Q: What does r2SCAN+rVV10 give for tetragonal AsBiCs₂Sr₂ (P4mm)?
A: The E_form is -0.95 eV/atom.

Task: estimate the DFT (r2SCAN) result for orthorhombic Au₂Pd₈Te (Immm).
Answer: E_form -0.11 eV/atom

Q: What does DFT (r2SCAN) give for cubic Cr₂MnS₂Se₂ (F-43m)?
A: The E_form is -0.99 eV/atom.

Task: estimate the DFT (r2SCAN) result for orthorhombic CsI₃O₁₃V₂ (Ima2).
Answer: E_form -1.27 eV/atom